{"formula": "gaseous WFCl⁻", "case": "quartet, anion of: chlorofluorotungsten", "xc": "B2GP-PLYP-D3(BJ)//ωB97X-D3(BJ)", "remark": "the doublet is spin-contaminated, so the true gap may differ much; a ground state's spin is unsure", "electronic energy of the doublet relative to the quartet [eV]": 0.45}
{"formula": "gaseous TiCp", "case": "name: (cyclopentadienyl)titanium", "xc": "r²SCAN-D4//ωB97X-D3(BJ)", "remark": "the doublet is spin-contaminated, so the true gap may differ much; a ground state's spin is unsure", "electronic energy of the doublet relative to the quartet [eV]": 0.34}
{"formula": "gaseous WMe3", "case": "name: trimethyltungsten", "xc": "r²SCAN-D4//ωB97X-D3(BJ)", "remark": "the doublet is spin-contaminated, so the true gap may differ much", "electronic energy of the doublet relative to the quartet [eV]": 0.45}
{"formula": "gaseous Nb(NMe2)⁺", "case": "quartet, cation of: (dimethylamido)niobium", "xc": "PBE0-D3(BJ)//ωB97X-D3(BJ)", "remark": "the doublet is spin-contaminated, so the true gap may differ much", "electronic energy of the doublet relative to the quartet [eV]": 0.60}
{"formula": "gaseous Mo(NtBu)2⁻", "case": "quartet, anion of: bis(tert-butylimido)molybdenum", "xc": "PBE0-D3(BJ)//ωB97X-D3(BJ)", "remark": "the doublet is spin-contaminated, so the true gap may differ much", "electronic energy of the doublet relative to the quartet [eV]": 0.32}
{"formula": "gaseous WCl3", "case": "name: tungsten trichloride", "xc": "ωB97M-V//ωB97X-D3(BJ)", "remark": "the doublet is spin-contaminated, so the true gap may differ much", "electronic energy of the doublet relative to the quartet [eV]": 0.48}
{"formula": "gaseous RhH2F⁺", "case": "quartet, rearranged, cation of: fluorodihydridorhodium", "xc": "PBE0-D3(BJ)//ωB97X-D3(BJ)", "remark": "a ground state's spin is unsure", "electronic energy of the doublet relative to the quartet [eV]": 0.17}
{"formula": "gaseous Mn(CO)3", "case": "name: tricarbonylmanganese", "xc": "B2GP-PLYP-D3(BJ)//ωB97X-D3(BJ)", "remark": "the doublet is spin-contaminated, so the true gap may differ much; spin-contaminated", "electronic energy of the doublet relative to the quartet [eV]": 0.50}
{"formula": "gaseous RuOCl", "case": "name: chlorooxoruthenium", "xc": "B2GP-PLYP-D3(BJ)//ωB97X-D3(BJ)", "remark": "a ground state's spin is unsure", "electronic energy of the doublet relative to the quartet [eV]": 0.01}
{"formula": "gaseous PtF2⁺", "case": "quartet, cation of: platinum difluoride", "xc": "PBE0-D3(BJ)//ωB97X-D3(BJ)", "remark": "the doublet is spin-contaminated, so the true gap may differ much", "electronic energy of the doublet relative to the quartet [eV]": 0.30}
{"formula": "gaseous Rh(OAc)⁻", "case": "quartet, anion of: (acetato)rhodium", "xc": "B2GP-PLYP-D3(BJ)//ωB97X-D3(BJ)", "remark": "the doublet is spin-contaminated, so the true gap may differ much; a ground state's spin is unsure", "electronic energy of the doublet relative to the quartet [eV]": 0.18}
{"formula": "gaseous MoCl3(NEt2)⁻", "case": "quartet, anion of: trichloro(diethylamido)molybdenum", "xc": "r²SCAN-D4//ωB97X-D3(BJ)", "electronic energy of the doublet relative to the quartet [eV]": 0.61}